DFT results

r2SCAN predicts that Ti2MnRu (space group P4/mmm) has a DOS within ~0.2 eV of E$_F$ of 0.498 states/eV per atom, an avg. Fermi velocity v$_F$ of 4.781 10⁵ m/s, an electron spin polarization in an energy window around E$_F$ of -51.35 % and a largest on-site spin moment of 1.508 Bohr magnetons.
WC gives MgBi2TiO6 (space group R-3) (-1.5% biaxial strain in the (0001) plane) a theoretical direct band gap of 2.439 eV.